Al2MgSe4 in No. 166, two-dimensional structure, 2L by HLE17 -> IP 6.4 eV
ZnCo2Y in No. 160, neutral zinc-on-cobalt antisite (site 1 of 2), 32-atom simulation cell by SOGGA -> DOS near E_F (about ±0.4 eV) 0.944 states/eV per atom, spin polarisation in the vicinity of the Fermi level -28.34 %, total magnetic moment per cell 16.61 Bohr magnetons, largest local spin magnetic moment μ_spin 1.321 Bohr magnetons
Mo2SSeTe2, sheet by TASK (remark: doubtful) -> EA 3.7 eV
La2PoH4 in R-3m, I substituting for Po, 1 in 4 by r²SCAN+D4 (remark: doubtful: it includes the strain energy of another functional's geometry) -> substitution energy E_sub 0.0 eV
ScZrZn3 in Cmcm by DFT (PBEsol) -> formation energy from the elements -0.3 eV/atom
ZrScN2 in No. 166, oxygen incorporated on the nitrogen sublattice, 1 out of 14 by r²SCAN+D3(BJ)-ATM -> substitution energy E_sub -1.8 eV
SnAu2SrSe4 in No. 23 by DFT (PBEsol) -> lowest zone-center optical phonon frequency (negative if imaginary) 21.83 cm-1
Ga2In2B4As5P3 in No. 1 by r²SCANh -> computed band gap E_g 0.9 eV
wolframite InTaO4 in P2/c, Ir substituting for Ta, 1 in 4 by RS-DDH -> computed electronic gap between occupied and empty levels 1.981 eV, total magnetic moment per cell 2 Bohr magnetons, largest local spin magnetic moment μ_spin 0.964 Bohr magnetons
SnPd4Y2 in No. 166, (10-11) surface plane, film 3.9 angstroms in thickness by WC -> DOS near E_F (about ±0.2 eV) 0.582 states/eV per atom
AlCoFe4 in No. 123, (101) surface plane, film 10.7 angstroms in thickness by DFT (r2SCAN) -> mean distance to the closest neighbouring atom 2.443 Å, height difference between the highest and lowest nuclei in the film 10.01 Å, min. internuclear distance 2.376 Å
WSnCdO6 in No. 102, neutral oxygen vacancy (4-fold site), 36-atom simulation cell by r²SCAN+D3(BJ)-ATM -> computed widest band gap in the vicinity of the Fermi level 1.809 eV, computed electronic gap between occupied and empty levels 1.809 eV
Ni2SrSb2 in No. 129 by hybrid DFT (HSE06) -> DOS near E_F (about ±0.2 eV) 0.461 states/eV per atom
BaPd2Sb2, (100) film, about 7 Å thick, with Ni for the outermost Pd by DFT (PBEsol) -> WF 3.7 eV
MnFe5Ge3 in P-31m, Ti substituting for Mn (8-fold site), 1 in 4 by GAM (remark: doubtful: it includes the strain energy of another functional's geometry) -> substitution energy E_sub -0.8 eV
Ni3Ru5 in No. 156, (11-20) surface plane, film 5.3 angstroms in thickness by DFT (r2SCAN) (remark: doubtful) -> specific surface energy 3.0 J/m²
CdPb5S6 in No. 164, gallium incorporated on the cadmium sublattice, 1 out of 4 by DD-PBE0 (remark: doubtful: the step to a band edge, which was taken from another method's bands, may not hold here) -> computed electronic gap between occupied and empty levels 0.000 eV
CdSn8 in I4/mmm by DFT (PBEsol) -> ρ_calc 7.591 g/cm3, mean distance to the closest neighbouring atom 3.241 Å, a 10.38 Å, c 4.315 Å, average distance from Sn to its 12 nearest neighbors 3.331 Å
Ba3Rh7B2 in C2/m, neutral Rh vacancy (6-fold site), 36-atom cell, from the pure elements by r²SCAN+D3(BJ)+SOC (remark: doubtful: it includes the strain energy of another functional's geometry) -> defect formation enthalpy ΔH_f 1.4 eV
magnesium sesquicarbide in No. 58, (100) surface plane, film 10.5 angstroms in thickness by PBEsol+D3(BJ) -> EA 3.5 eV
AgNbHf, (100)-oriented film, roughly 8 Å in thickness, outermost Ag sites occupied by Au by DFT (PBEsol) -> DOS near E_F (about ±0.2 eV) 0.824 states/eV per atom
Hf4Bi2AsP in P-3m1, neutral Hf interstitial, 32-atom cell by hybrid DFT (HSE06) -> DOS near E_F (about ±0.4 eV) 0.287 states/eV per atom
Cd2MgTe3 in No. 9 by r²SCAN0 -> computed band gap E_g 3.0 eV
Ni4Pd in No. 87, (110) surface plane, film 4.0 angstroms in thickness by HSE03 (remark: doubtful: it includes the strain energy of another functional's geometry) -> specific surface energy 1.7 J/m²